Within r2SCAN, a substitutional mercury impurity at the gallium site (Hg_Ga) in ordered In₀.₇₅Ga₀.₂₅Se in Pmm2 (1 in 4) (remark: doubtful: the moment doesn't fit the electron count, so bands are partly filled on this k-mesh) is found to have a total magnetic moment per cell of 0.556 μB and a max. atomic spin moment m_s of 0.035 μB.
In₄SSe₂Te₃ in Cm was studied in LDA, where its average DOS within approximately ±0.4 eV of the Fermi level equals 0.200 states/eV per atom.
A substitutional nickel impurity at the silver site (Ni_Ag) (site 1 of 3) in PdAu₂Ag₅ in Pbam (5% Ni) was studied in HSE06, where its average DOS within approximately ±0.4 eV of the Fermi level equals 0.247 states/eV per atom.
Ga substituting for Co in Co2Cu5 in R-3m (25% Ga) was studied in PBEsol+DMFT, where its largest screened d-shell local moment in the paramagnetic phase equals 0.929 μB and its highest instantaneous on-site magnetic moment of the d electrons equals 1.643 μB.